DFT results

Q: What does DFT-r2SCAN give for TlAg6O8(NO3) (Fmm2)?
A: The mean Bader atomic volume of thallium is 15.8 Å3, the mean Bader atomic volume of silver is 15.8 Å3, the mean Bader atomic volume of nitrogen is 5.9 Å3 and the mean Bader atomic volume of oxygen is 11.9 Å3.

Task: estimate the DFT-r2SCAN result for Ag4 Al3 Mg1 Sr2 (#115).
Answer: mean Bader atomic volume of strontium 20.0 Å3, mean Bader atomic volume of magnesium 8.3 Å3, mean Bader atomic volume of silver 31.9 Å3 and mean Bader atomic volume of aluminum 17.1 Å3